{"compound": "niobium sulfide Nb3S5", "space_group": "P1", "method": "r2SCAN+rVV10", "ΔE_f [eV per atom]": -1.33}
{"compound": "Sc2SiSe4", "space_group": "Fd-3m", "method": "r2SCAN+rVV10", "ΔE_f [eV per atom]": -1.30}
{"compound": "Sc16GaGe7Se32", "space_group": "P-43m", "method": "HSEsol", "ΔE_f [eV per atom]": -1.40}
{"compound": "bismuth scandium aluminum oxide Bi15Sc16AlO48", "space_group": "R3", "method": "r2SCANh", "ΔE_f [eV per atom]": -2.57}
{"compound": "CuBe15O16", "space_group": "Cm", "method": "r2SCAN meta-GGA", "ΔE_f [eV per atom]": -2.79}
{"compound": "yttrium scandium molybdenum oxide Y7Sc24MoO48", "space_group": "R-3", "method": "r2SCAN meta-GGA", "ΔE_f [eV per atom]": -3.77}
{"compound": "NbMoB3", "space_group": "Cmcm", "method": "r2SCAN meta-GGA", "ΔE_f [eV per atom]": -0.67}
{"compound": "kesterite Cu2ZnSiSe4", "method": "HSE06+D3", "ΔE_f [eV per atom]": -0.51}
{"compound": "Y2CoSn6 intermetallic", "space_group": "Cmmm", "method": "r2SCAN meta-GGA", "ΔE_f [eV per atom]": -0.41}
{"compound": "Zr2Pt intermetallic", "space_group": "I4/mcm", "method": "r2SCAN meta-GGA", "ΔE_f [eV per atom]": -0.82}
{"compound": "Sc5ZrN6", "space_group": "C2/m", "method": "r2SCAN meta-GGA", "ΔE_f [eV per atom]": -2.18}
{"compound": "YBi3Ta12O36", "space_group": "Cm", "method": "r2SCANh", "ΔE_f [eV per atom]": -2.92}
{"compound": "TlInS2-III", "space_group": "P63/mmc", "method": "HSE06+D3", "ΔE_f [eV per atom]": -0.66}
{"compound": "lambda-MnO2", "measured": "MnO2 (phase not stated): formation enthalpy -520 kJ/mol (298 K)", "method": "r2SCAN+U", "ΔE_f [eV per atom]": -1.77}
{"compound": "magnesium titanium nitride MgTiN2", "space_group": "R-3m", "method": "r2SCANh", "ΔE_f [eV per atom]": -1.59}
{"compound": "Sm3Ga4", "space_group": "Immm", "method": "r2SCAN meta-GGA", "ΔE_f [eV per atom]": -0.77}
{"compound": "Gd3Y3Fe23 intermetallic", "space_group": "R3m", "method": "r2SCAN meta-GGA", "ΔE_f [eV per atom]": -0.02}
{"compound": "CdZn3Te4", "space_group": "P-4m2", "method": "r2SCAN+rVV10", "ΔE_f [eV per atom]": -0.52}
{"compound": "ZnGa intermetallic", "space_group": "Cmcm", "method": "revTPSS", "ΔE_f [eV per atom]": -0.01}
{"compound": "LaIn3 intermetallic", "space_group": "Pm-3m", "system": "treated as non-magnetic", "measured": "LaIn3 (AuCu3 type, Pm-3m): formation enthalpy -0.542 eV/atom (298 K, calorimetry)", "method": "r2SCAN meta-GGA", "ΔE_f [eV per atom]": -0.59}
{"compound": "BeIn2SiN4", "space_group": "I-4", "method": "r2SCAN meta-GGA", "ΔE_f [eV per atom]": -0.66}
{"compound": "tavorite LiV(PO4)F", "method": "HSE06 hybrid DFT", "ΔE_f [eV per atom]": -2.72}
{"compound": "rubidium magnesium hydride Rb2MgH4", "space_group": "Pnma", "method": "r2SCAN meta-GGA", "ΔE_f [eV per atom]": -0.30}
{"compound": "AgGa31Sb8As24", "space_group": "R3m", "method": "r2SCAN meta-GGA", "ΔE_f [eV per atom]": -0.34}